At the r²SCAN level, Pt6CuSn (Fm-3m, cubic) shows a wavelength (dip in reflectance) of 740 nm and a reflectance (dip in reflectance) of 62 %.
According to r2SCAN+U, LiV2O4 (R-3m, rhombohedral) has a wavelength (dip in reflectance) of 620 nm and a reflectance (dip in reflectance) of 4 %.